Computed values

Within DFT (r2SCAN), tetragonal KLaTi$_{2}$O$_{6}$ [#123] is found to have an atomic volume of 12.0 Å3/atom.
orthorhombic ordered Cd$_{0.2}$Hg$_{0.4}$Zn$_{0.4}$Te [#44] (ε_[100] = +1.5%, uniaxial) was studied in DFT (r2SCAN), where its atomic volume equals 32.7 Å3/atom.
orthorhombic ordered Ge$_{0.25}$Si$_{0.75}$O$_{2}$ [#65] (ε_[010] = -2.25%, uniaxial) was studied in DFT (PBE), where its longest Si–neighbour distance in the first coordination sphere equals 1.820 Å and its mean ε$_{trans}$ equals 0.211 %.
monoclinic ordered Mg$_{0.5}$Zn$_{0.5}$O [#8] (-1% biaxial strain parallel to (010)) was studied in MACE-MPA-0 (machine-learned potential), where its atomic volume equals 12.2 Å3/atom.
Ag3In3Bi2 [Pm] (at 6 GPa) was studied in DFT (r2SCAN), where its atomic volume equals 22.5 Å3/atom.
monoclinic ordered Ga$_{0.5}$Al$_{0.5}$As [#8] (chemically ordered, R3m) was studied in HSE06@PBE, where its calculated bandgap energy equals 1.36 eV.
tetragonal ordered AlP$_{0.5}$As$_{0.25}$Sb$_{0.25}$ [#111] was studied in PET-OMAD-S (machine-learned potential), where its shear modulus (VRH average) equals 35.75 GPa, its Young's modulus (Voigt–Reuss–Hill average) equals 91.53 GPa, its C11 equals 102.4 GPa, its C12 equals 54.21 GPa, its C13 equals 52.73 GPa and its C33 equals 100.5 GPa.
When K2MnF6 (Fm-3m) is measured, the density is 2.891 g/cm³ (cubic, K2PtCl6 type, X-ray diffraction) and a = 8.28 Å (cubic, K2PtCl6 type, X-ray diffraction). Within DFT (PBEsol), cubic K$_{2}$MnF$_{6}$ is found to have a theoretical density of 3.044 g/cm³, a ⟨d$_{NN}$⟩ of 2.052 Å, an a of 8.139 Å and an average distance from the K site to its 12 nearest neighbors of 2.886 Å.
orthorhombic ordered Al$_{0.5}$Ga$_{0.5}$As$_{0.5}$P$_{0.5}$ [#25] (-1.2% biaxial strain parallel to (010)) was studied in DFT (r2SCAN), where its atomic volume equals 21.2 Å3/atom.
Within DFT (PBEsol), orthorhombic ordered Ta$_{0.25}$Nb$_{0.75}$C [#25] is found to have a longest Nb–neighbour distance in the first coordination sphere of 2.320 Å.
A freestanding sheet of Sn$_{2}$SiS$_{6}$ was studied in DFT (PBEsol), where its electron affinity (EA) equals 5.32 eV.
Au2AgIn [P-6m2] was studied in SevenNet-l3i5 (machine-learned potential), where its C11 equals 75.74 GPa, its C12 equals 75.39 GPa, its C13 equals 98.63 GPa, its C33 equals 164.3 GPa and its C44 equals 22.27 GPa.
trigonal Sm$_{2}$Mn$_{5}$Si$_{8}$ [#164] was studied in DFT (PBE), where its atomic volume equals 15.1 Å3/atom.
In the lab, Mg3P2 (cubic, Ia-3) shows a formation enthalpy of -466 kJ/mol. trigonal Mg$_{3}$P$_{2}$ [#164] was studied in DFT (PBE), where its formation energy from the elements equals -0.58 eV atom⁻¹.
Mg2ScGa3O8 [R-3m] was studied in SevenNet-l3i5 (machine-learned potential), where its atomic volume equals 11.2 Å3/atom.
MnFeCoNi [Pmm2] was studied in MEAM (force field), where its incompressibility equals 187 GPa.